Simulation summary

r2SCAN gives a dilute solid solution of magnesium in MgSc15C8 (P3m1) a dopant heat of solution ΔH_sol of 0.78 eV, an enthalpy of solution of the dopant at saturation of 0.93 eV, a dopant relaxation volume of -0.9 Å3 and a binding energy E_bind between a dopant atom and a vacancy of 0.35 eV.
r²SCAN+U gives V2HfO6 (Pbcn) a crystallographic density D_x of 6.81 g/cm³ and a ΔE vs. competing phases of 18 meV per atom.
r2SCAN predicts that SnHgCu2Te3Se (Cm) has a shear modulus of 21 GPa and a Young's modulus E of 55 GPa.
RPBE gives the (210) surface of CoNiSi (Pnma) (remark: on (210), next to Co, Ni and Si) a dissociation barrier of adsorbed N2 (RPBE) of 2.89 eV, an E_a(N2(g) dissociative adsorption, RPBE) of 2.31 eV, a RPBE dissociative adsorption energy of N2 (adjacent fragments) of 0.93 eV and a RPBE transition-state energy for N2 dissociation of 2.311 eV.
HSE06 predicts that GaCd2CuTe4 (Pmn21) has a computed E_gap of 1.34 eV.
r2SCAN predicts that the (001) surface of Cu2Sb-type MnAlGe (P4/nmm) (remark: on (001), next to Al and Ge) has a ΔE‡_diss from H2(g) (r²SCAN) of 0.46 eV, a r2SCAN energy of H2 fragments coadsorbed on neighboring sites of -0.17 eV and a H2 dissociation TS energy (r2SCAN) of 0.46 eV.
HSE06 predicts that Zn2SiSe4 (I-4) has an enthalpy of formation of -0.69 eV/atom.
r2SCAN predicts that Fe11Pt5 (P4/mmm) has a shear modulus of 48 GPa and a Young's modulus E of 133 GPa.
r2SCAN predicts that SnPbCu6 (Pmm2) has a crystallographic density D_x of 10.01 g/cm³, a ΔE vs. competing phases of 115 meV per atom, an E_coh of 3.57 eV/atom and a total DOS at the Fermi energy of 0.25 per eV per atom.
rev-vdW-DF2 predicts that InSbSe3 (Cmc21) has a net magnetization of 0.00 μ_B/atom.
r2SCAN predicts that a (100) slab of titanium mononitride (TiN) (remark: on (100), next to N and Ti) has a r2SCAN H2* dissociation barrier of 0.90 eV, a ΔE‡_diss from H2(g) (r²SCAN) of 0.81 eV, a r2SCAN energy of H2 fragments coadsorbed on neighboring sites of 0.74 eV and a H2 dissociation TS energy (r2SCAN) of 0.81 eV.
HSEsol gives TiCu6Y18Si5S42 (R3) a computed band gap in the presence of spin-orbit coupling of 2.50 eV, a crystallographic density D_x of 4.17 g/cm³ and a ΔE vs. competing phases of 7 meV per atom.
r²SCAN+rVV10 gives Zr3HfSi2 (Fmm2) a shear modulus of 101 GPa and a Young's modulus E of 243 GPa.
r2SCAN gives Zn2Si2As3P (C2) a shear modulus of 51 GPa and a Young's modulus E of 127 GPa.
r2SCAN gives Hf5Sn2N3 (R-3m) an incompressibility of 179 GPa.
r²SCAN+rVV10 predicts that Zn2CdSe3 (Cmc21) has an atomic volume of 24.2 Å³ per atom.
r2SCAN gives Sr24MnIr7O48 (P-1) an enthalpy of formation of -2.32 eV/atom.
r²SCAN+rVV10 gives the (301) surface of BaSrAs3 (Pnna) (remark: perhaps lowered by a distortion) a surface energy σ of 0.53 J m⁻².
r2SCAN predicts that a (112)-oriented Bi3ZnPd12 surface (P4/mmm) has a surface energy σ of 1.19 J m⁻².
r²SCAN+rVV10 predicts that a (0001) slab of bismuth monotelluride (BiTe) (P-3m1) has a workfunction of 4.63 eV.
LDA predicts that CrTa2 (I4/mmm) has an atomic volume of 15.1 Å³ per atom.
HSE06 gives Rb3PbNb4P8O32 (Cm) a computed smallest valence-to-conduction band separation at the same k-point of 1.18 eV, a crystallographic density D_x of 3.43 g/cm³ and a ΔE vs. competing phases of 4 meV per atom.
r²SCAN+rVV10 predicts that the (101) surface of P4S5 (P21/m) has a surface energy σ of 0.19 J m⁻².
r2SCAN gives a (110)-oriented BeNi2Si surface (Fm-3m) a hydrogen adsorption energy calculated with the r²SCAN functional of -0.58 eV, a *CO adsorption energy ΔE from r2SCAN of -1.32 eV and a ΔE(H*) − ΔE(CO*) computed with r2SCAN of 0.74 eV.